Computed values

At the DFT-PBE level, orthorhombic ZrTi2Ba3O9 (Amm2, No. 38) (remark: doubtful) shows a directional harmonic mean hole mass ⟨1/mh*⟩⁻¹ of 1.420 m₀.
At the DFT-PBEsol level, trigonal Sc3YLu2O9 (P3m1, No. 156) (-3% biaxial strain in the (0001) plane) shows a directional harmonic mean hole mass ⟨1/mh*⟩⁻¹ of 0.922 m₀, an E_strained − E_unstrained of 21.71 meV/atom and an average in-plane stress (tensile positive) of -9.768 GPa.